We ran HSE06 with spin–orbit coupling on the Zn0.6875Mg0.3125S0.25Se0.75/Ga0.625In0.375P heterojunction on Ge(110) and found that its valence band offset of Zn0.6875Mg0.3125S0.25Se0.75 with respect to Ga0.625In0.375P is -0.858 eV, its computed band gap of Zn0.6875Mg0.3125S0.25Se0.75 is 2.764 eV and its computed band gap of Ga0.625In0.375P is 1.941 eV. When Ba0.5Ca0.5HfO3/Ca0.5Pb0.5HfO3 on Ba0.5Ca0.5HfO3(001) is calculated with a dielectric-dependent hybrid with spin–orbit coupling, the valence band offset of Ba0.5Ca0.5HfO3 with respect to Ca0.5Pb0.5HfO3 is -1.416 eV, the computed band gap of Ba0.5Ca0.5HfO3 is 6.051 eV and the computed band gap of Ca0.5Pb0.5HfO3 is 4.402 eV. We ran a dielectric-dependent hybrid with spin–orbit coupling on β-Al1.5Ga0.5O3/β-Al0.5Ga1.5O3 on β-Al1.5Ga0.5O3(−201) (remark: this method failed a lab check: barrier for holes) and found that its valence band offset of β-Al1.5Ga0.5O3 with respect to β-Al0.5Ga1.5O3 is -0.337 eV. We ran a dielectric-dependent hybrid with spin–orbit coupling on the SrHf0.75Zr0.25O3/lanthanum scandate heterojunction on SrZrO3(001) and found that its valence band offset of SrHf0.75Zr0.25O3 with respect to LaScO3 is -0.504 eV, its computed band gap of SrHf0.75Zr0.25O3 is 6.261 eV and its computed band gap of LaScO3 is 6.090 eV. In experiments on the interface of AlN with GaN, the valence band offset is 0.67 eV (GaN's edge is the higher, approximately corrected for piezoelectric fields, XPS). We ran HSE06 with spin–orbit coupling on the aluminum nitride/gallium nitride heterojunction on Al0.125Ga0.875N(0001) (remark: this method failed a lab check: barrier for holes) and found that its valence band offset of AlN with respect to GaN is -0.538 eV. When the silver antimonate/Ag0.5K0.5SbO3 heterojunction on AgSbO3(001) is calculated with a dielectric-dependent hybrid with spin–orbit coupling, the valence band offset of AgSbO3 with respect to Ag0.5K0.5SbO3 is 0.171 eV, the computed band gap of AgSbO3 is 1.001 eV and the computed band gap of Ag0.5K0.5SbO3 is 1.174 eV. When Al0.125Ga0.875N/Al0.5625Ga0.4375N on Al0.125Ga0.875N(0001) is calculated with HSE06 with spin–orbit coupling (remark: this method failed a lab check: barrier for holes), the valence band offset of Al0.125Ga0.875N with respect to Al0.5625Ga0.4375N is 0.277 eV. When the Mg0.125Cd0.1875Zn0.6875O/Zn0.8125Cd0.1875O heterojunction on Zn0.8125Cd0.1875O(0001) is calculated with HSE06 with spin–orbit coupling (remark: this method failed a lab check: barrier for holes), the valence band offset of Mg0.125Cd0.1875Zn0.6875O with respect to Zn0.8125Cd0.1875O is -0.148 eV. We ran HSE06 with spin–orbit coupling on the Ga0.9375In0.0625N/Ga0.8125Al0.1875N heterojunction on GaN(0001) (remark: this method failed a lab check: barrier for holes) and found that its valence band offset of Ga0.9375In0.0625N with respect to Ga0.8125Al0.1875N is 0.225 eV. When the LaY0.25Sc0.75O3/calcium zirconate heterojunction on SrZr0.25Sn0.75O3(001) is calculated with a dielectric-dependent hybrid with spin–orbit coupling, the valence band offset of LaY0.25Sc0.75O3 with respect to CaZrO3 is 0.439 eV, the computed band gap of LaY0.25Sc0.75O3 is 6.306 eV and the computed band gap of CaZrO3 is 6.067 eV. We ran HSE06 with spin–orbit coupling on the zinc selenide/Ge0.96875Si0.03125 heterojunction on Ge(110) and found that its valence band offset of ZnSe with respect to Ge0.96875Si0.03125 is -1.556 eV, its computed band gap of ZnSe is 2.319 eV and its computed band gap of Ge0.96875Si0.03125 is 0.724 eV. When the Zn0.8125Hg0.1875S/Ga0.625In0.375P heterojunction on Zn0.8125Hg0.1875S(110) is calculated with HSE06 with spin–orbit coupling, the valence band offset of Zn0.8125Hg0.1875S with respect to Ga0.625In0.375P is -0.965 eV, the computed band gap of Zn0.8125Hg0.1875S is 2.549 eV and the computed band gap of Ga0.625In0.375P is 1.734 eV. We ran HSE06 with spin–orbit coupling on the Zn0.125Cd0.875S0.5625Te0.4375/GaSb0.8125As0.1875 heterojunction on InAs(110) and found that its valence band offset of Zn0.125Cd0.875S0.5625Te0.4375 with respect to GaSb0.8125As0.1875 is -1.105 eV, its computed band gap of Zn0.125Cd0.875S0.5625Te0.4375 is 1.356 eV and its computed band gap of GaSb0.8125As0.1875 is 0.377 eV. When β-Al0.75Ga1.25O3/β-Al0.75In0.5Ga0.75O3 on β-Ga2O3(−201) is calculated with a dielectric-dependent hybrid with spin–orbit coupling (remark: this method failed a lab check: barrier for holes), the valence band offset of β-Al0.75Ga1.25O3 with respect to β-Al0.75In0.5Ga0.75O3 is -0.403 eV. We ran HSE06 with spin–orbit coupling on Zn0.875Mg0.125S0.3125Te0.6875/In0.375Ga0.625As0.875Sb0.125 on InP(110) and found that its valence band offset of Zn0.875Mg0.125S0.3125Te0.6875 with respect to In0.375Ga0.625As0.875Sb0.125 is -0.546 eV, its computed band gap of Zn0.875Mg0.125S0.3125Te0.6875 is 1.833 eV and its computed band gap of In0.375Ga0.625As0.875Sb0.125 is 0.502 eV. When the Zn0.625Mg0.375O/Zn0.75Mg0.25O heterojunction on GaN(0001) is calculated with HSE06 with spin–orbit coupling (remark: this method failed a lab check: barrier for holes), the valence band offset of Zn0.625Mg0.375O with respect to Zn0.75Mg0.25O is -0.124 eV. When the lead zirconate/Pb0.5Sr0.5ZrO3 heterojunction on Ba0.5Pb0.5Zr0.5Sn0.5O3(001) is calculated with a dielectric-dependent hybrid with spin–orbit coupling, the valence band offset of PbZrO3 with respect to Pb0.5Sr0.5ZrO3 is -0.021 eV, the computed band gap of PbZrO3 is 3.485 eV and the computed band gap of Pb0.5Sr0.5ZrO3 is 4.340 eV. We ran HSE06 with spin–orbit coupling on Hg0.5Zn0.5S/AlAs on Ge(110) and found that its valence band offset of Hg0.5Zn0.5S with respect to AlAs is -0.642 eV, its computed band gap of Hg0.5Zn0.5S is 1.575 eV and its computed band gap of AlAs is 1.967 eV. We ran HSE06 with spin–orbit coupling on the Ga0.5625In0.4375As/cadmium sulfide heterojunction on InP(110) and found that its valence band offset of Ga0.5625In0.4375As with respect to CdS is 1.413 eV, its computed band gap of Ga0.5625In0.4375As is 0.601 eV and its computed band gap of CdS is 2.087 eV. We ran HSE06 with spin–orbit coupling on the Al0.75Ga0.25As0.25Sb0.75/Al0.25Ga0.75As0.375Sb0.625 heterojunction on InP(110) and found that its valence band offset of Al0.75Ga0.25As0.25Sb0.75 with respect to Al0.25Ga0.75As0.375Sb0.625 is -0.046 eV and its computed band gap of Al0.75Ga0.25As0.25Sb0.75 is 1.021 eV. We ran a dielectric-dependent hybrid with spin–orbit coupling on the β-Ga1.75Al0.25O3/β-AlGa0.75In0.25O3 heterojunction on β-Ga2O3(001) (remark: this method failed a lab check: barrier for holes) and found that its valence band offset of β-Ga1.75Al0.25O3 with respect to β-AlGa0.75In0.25O3 is 0.113 eV. We ran HSE06 with spin–orbit coupling on the Zn0.875Cd0.125O/Zn0.9375Mg0.0625O heterojunction on Zn0.875Cd0.125O(0001) (remark: this method failed a lab check: barrier for holes) and found that its valence band offset of Zn0.875Cd0.125O with respect to Zn0.9375Mg0.0625O is 0.115 eV. We ran a dielectric-dependent hybrid with spin–orbit coupling on the lead metastannate/KNb0.75Ta0.25O3 heterojunction on PbSnO3(001) and found that its valence band offset of PbSnO3 with respect to KNb0.75Ta0.25O3 is 0.330 eV, its computed band gap of PbSnO3 is 3.003 eV and its computed band gap of KNb0.75Ta0.25O3 is 2.870 eV. We ran a dielectric-dependent hybrid with spin–orbit coupling on β-AlGaO3/β-Al1.5In0.5O3 on β-Ga2O3(001) (remark: this method failed a lab check: barrier for holes) and found that its valence band offset of β-AlGaO3 with respect to β-Al1.5In0.5O3 is 0.143 eV. We ran HSE06 with spin–orbit coupling on the Al0.875In0.125As/Ge0.875Si0.125 heterojunction on Ge(110) and found that its valence band offset of Al0.875In0.125As with respect to Ge0.875Si0.125 is -0.982 eV, its computed band gap of Al0.875In0.125As is 1.811 eV and its computed band gap of Ge0.875Si0.125 is 0.767 eV. When the β-Ga1.75Al0.25O3/β-AlGaO3 heterojunction on β-Al1.25Ga0.75O3(001) is calculated with a dielectric-dependent hybrid with spin–orbit coupling (remark: this method failed a lab check: barrier for holes), the valence band offset of β-Ga1.75Al0.25O3 with respect to β-AlGaO3 is 0.109 eV. We ran HSE06 with spin–orbit coupling on the Hg0.5Cd0.5S0.8125Te0.1875/indium arsenide heterojunction on InAs(110) and found that its valence band offset of Hg0.5Cd0.5S0.8125Te0.1875 with respect to InAs is -0.524 eV, its computed band gap of Hg0.5Cd0.5S0.8125Te0.1875 is 0.754 eV and its computed band gap of InAs is 0.300 eV. We ran a dielectric-dependent hybrid with spin–orbit coupling on the strontium titanate/K0.5Ag0.5Ta0.25Nb0.75O3 heterojunction on SrTiO3(001) and found that its valence band offset of SrTiO3 with respect to K0.5Ag0.5Ta0.25Nb0.75O3 is -0.209 eV, its computed band gap of SrTiO3 is 3.447 eV and its computed band gap of K0.5Ag0.5Ta0.25Nb0.75O3 is 2.705 eV. We ran a dielectric-dependent hybrid with spin–orbit coupling on β-Al1.25In0.25Ga0.5O3/β-AlGaO3 on β-Ga2O3(−201) (remark: this method failed a lab check: barrier for holes) and found that its valence band offset of β-Al1.25In0.25Ga0.5O3 with respect to β-AlGaO3 is 0.066 eV. We ran a dielectric-dependent hybrid with spin–orbit coupling on the PbSn0.5Hf0.5O3/BaSn0.75Hf0.25O3 heterojunction on PbSn0.5Hf0.5O3(001) and found that its valence band offset of PbSn0.5Hf0.5O3 with respect to BaSn0.75Hf0.25O3 is 1.025 eV, its computed band gap of PbSn0.5Hf0.5O3 is 3.609 eV and its computed band gap of BaSn0.75Hf0.25O3 is 4.735 eV. We ran a dielectric-dependent hybrid with spin–orbit coupling on the β-In0.5Al0.5GaO3/β-Al0.25In0.25Ga1.5O3 heterojunction on β-Ga2O3(001) (remark: this method failed a lab check: barrier for holes) and found that its valence band offset of β-In0.5Al0.5GaO3 with respect to β-Al0.25In0.25Ga1.5O3 is 0.193 eV. When the Ge0.90625Si0.09375/MgSe0.5S0.5 heterojunction on Ge(110) is calculated with HSE06 with spin–orbit coupling, the valence band offset of Ge0.90625Si0.09375 with respect to MgSe0.5S0.5 is 2.692 eV, the computed band gap of Ge0.90625Si0.09375 is 0.749 eV and the computed band gap of MgSe0.5S0.5 is 3.842 eV.